Simulation summary

With r²SCAN, we obtain for cobalt aluminum silicide (Co6Al5Si) in Cmmm a resistivity times mean free path along worst axis of 38.2 ×10⁻¹⁶ Ω m².
Calculations on the V-W-Mn compound VWMn2 in P4/mmm with r²SCAN yield a resistivity times mean free path along worst axis of 9.81 ×10⁻¹⁶ Ω m² and a spin polarisation of current of 13 %.
With r²SCAN, we obtain for the Cu-Pt-Al compound Cu2PtAl in I-4m2 a resistivity times mean free path along worst axis of 11.1 ×10⁻¹⁶ Ω m².
Calculations on the Pd-Cu-Ga compound Pd4Cu3Ga2 in P-3m1 with r²SCAN yield a resistivity times mean free path along worst axis of 31.4 ×10⁻¹⁶ Ω m².
Calculations on the Y-Pd-Ag compound Y2Pd5Ag in Pbam with r²SCAN yield a resistivity times mean free path along worst axis of 25.2 ×10⁻¹⁶ Ω m².
Calculations on Rh4ZnAl3 in I4/mmm with r²SCAN yield a resistivity times mean free path along worst axis of 20.9 ×10⁻¹⁶ Ω m².
Calculations on the Ba-Pt-Zn-Sn compound Ba2Pt4Zn3Sn in P-4m2 with r²SCAN yield a resistivity times mean free path along worst axis of 47.8 ×10⁻¹⁶ Ω m².
Calculations on the La-Ir-Cu compound La6Ir3Cu in P2_1/m with r²SCAN yield a resistivity times mean free path along worst axis of 50.8 ×10⁻¹⁶ Ω m².
Calculations on Tl3CdNp2O9 in P-3m1 with r²SCAN+U yield a resistivity times mean free path along worst axis of 87.5 ×10⁻¹⁶ Ω m².
With r²SCAN, we obtain for iron rhodium arsenide (Fe3RhAs4) in Pm a resistivity times mean free path along worst axis of 56.2 ×10⁻¹⁶ Ω m².
Calculations on La2Ni3CuSn4 in P-4m2 with r²SCAN yield a resistivity times mean free path along worst axis of 19.4 ×10⁻¹⁶ Ω m².
Calculations on Sc7As3 in P63mc with r²SCAN yield a resistivity times mean free path along worst axis of 119 ×10⁻¹⁶ Ω m² and a spin polarisation of current of -6 %.